Computed values

According to RPBE on r2SCAN geometries, Pd-for-Ta substitution in amorphous Ta36Si14N50 (mean over sites) (remark: not checked against measurements; a learned potential made the glass; the glass settled further at some sites; only 1 site gave a value) has a formation energy of the substitutional atom, bulk Pd and Ta references of 1.18 eV.